First-principles data

Formula	Space group	Case	Method	Remark	Activation volume for migration [Å³]	Effective attempt frequency ν* from the Vineyard formula [THz]	Magnitude of the imaginary frequency at the saddle point [THz]
Al₂Ca	Fd3̄m	Alᵢ	r2SCAN	not checked against measurements	1.2	1.8	1.9